Simulation summary

Q: What does PBEsol give for SnGe3Pb6 (R3m)?
A: The electronic DOS in a window of about ±0.2 eV centered on the Fermi energy is 0.246 states/eV per atom.

Q: What does r²SCAN give for Au₅Zn₃ (P4/mmm, No. 123) (+1% biaxial strain parallel to (001))?
A: The electronic DOS in a window of about ±0.2 eV centered on the Fermi energy is 0.224 states/eV per atom, the ΔE vs. the undeformed cell is 0.749 meV per atom and the average in-plane normal stress (+ tensile, − compressive) is 0.928 GPa.

Task: estimate the PBEsol result for Co7Ni2Cu (P3m1) (at 4 GPa).
Answer: electronic DOS in a window of about ±0.2 eV centered on the Fermi energy 0.860 states/eV per atom, electron spin polarization in an energy window around EF -62.95 % and maximum spin magnetic moment on a single atom 1.574 Bohr magnetons

Q: What does HSE06 give for ScPd6Si2 (P-62m)?
A: The electronic DOS in a window of about ±0.2 eV centered on the Fermi energy is 0.166 states/eV per atom.

Q: What does AM05 give for La3Li2Sn2 (Immm) (-1.2% biaxial strain in the (001) plane)?
A: The electronic DOS in a window of about ±0.2 eV centered on the Fermi energy is 1.044 states/eV per atom.

Q: What does BEEF-vdW give for Ca2Au2Cd3 (C2/m) (on the lattice of Ca2Au2Ag3)?
A: The electronic DOS in a window of about ±0.2 eV centered on the Fermi energy is 0.432 states/eV per atom.

Task: estimate the r²SCAN result for Co₄Pd₃ (I4/mmm, No. 139).
Answer: electronic DOS in a window of about ±0.2 eV centered on the Fermi energy 0.790 states/eV per atom, electron spin polarization in an energy window around EF -63.46 % and maximum spin magnetic moment on a single atom 1.992 Bohr magnetons

Q: What does v2-sregTM give for Ag₂In₂GaSn₃ (C222, No. 21) (-1% biaxial strain parallel to (100))?
A: The electronic DOS in a window of about ±0.2 eV centered on the Fermi energy is 0.354 states/eV per atom.

Task: estimate the LDA result for Rh3Te4 (C2/m).
Answer: electronic DOS in a window of about ±0.2 eV centered on the Fermi energy 0.559 states/eV per atom

Task: estimate the r²SCAN result for Al₅N₄As (R3̄m, No. 166).
Answer: electronic DOS in a window of about ±0.2 eV centered on the Fermi energy 0.099 states/eV per atom

Q: What does HSE06 give for TiSb₃P (Pm, No. 6) (+2% [010] uniaxial strain)?
A: The electronic DOS in a window of about ±0.2 eV centered on the Fermi energy is 0.474 states/eV per atom and the axial stress under uniaxial loading (tensile positive) is 1.384 GPa.

Q: What does PBEsol give for CmSe₂ (Fm3̄m, No. 225)?
A: The electronic DOS in a window of about ±0.2 eV centered on the Fermi energy is 0.686 states/eV per atom, the mean magnitude of the group velocity on the Fermi surface is 3.851 10⁵ m/s, the electron spin polarization in an energy window around EF is 12.39 % and the maximum spin magnetic moment on a single atom is 6.439 Bohr magnetons.

Task: estimate the AM05+SOC result for Mn5Pt (P-62m).
Answer: electronic DOS in a window of about ±0.2 eV centered on the Fermi energy 1.262 states/eV per atom

Q: What does r2SCAN+SOC give for TiAl3-type Pd₃In?
A: The electronic DOS in a window of about ±0.2 eV centered on the Fermi energy is 0.381 states/eV per atom and the mean magnitude of the group velocity on the Fermi surface is 6.831 10⁵ m/s.

Q: What does OFR2 give for ZrTaNb₆ (Amm2, No. 38)?
A: The electronic DOS in a window of about ±0.2 eV centered on the Fermi energy is 1.533 states/eV per atom.

Task: estimate the TASK result for Mg₃CuN (Pm3̄m, No. 221).
Answer: electronic DOS in a window of about ±0.2 eV centered on the Fermi energy 0.266 states/eV per atom